{"compound": "Sc2Ti2BiSb", "space_group": "I4mm", "method": "r²SCAN", "calculated E_g^SOC [eV]": 0.00}
{"compound": "AgGa6Al12", "space_group": "R-3", "method": "r²SCAN", "principal EFG component V_zz at the Ag site [×10²¹ V/m²]": -0.37, "(V_xx − V_yy)/V_zz at the Ag site": 0.00, "principal EFG component V_zz at the Ga site [×10²¹ V/m²]": -4.27, "(V_xx − V_yy)/V_zz at the Ga site": 0.81, "magnitude of C_Q(Ga) [MHz]": 17.6, "highest NQR transition frequency for Ga [MHz]": 9.73}